Computed values

| crystal | case | functional | r_max(C–O), adsorbate-internal bonds [angstrom] |
|---|---|---|---|
| Cu(acac) adsorbed on Al/Cu-terminated η2-CuAl(001) (axes b < c < a) | acac: acetylacetonate | rev-vdW-DF2 | 1.45 |